First-principles data

ScSbS<sub>3</sub> (P2<sub>1</sub>/m, #11) / r2SCAN+rVV10 / effective electron mass in the b direction: 0.37 m_0 / electron effective mass in a direction tilted 7 degrees from the a axis: 1.4 m_0 / electron effective mass m<sub>e</sub>* at 7° from the (001) normal: 3.4 m_0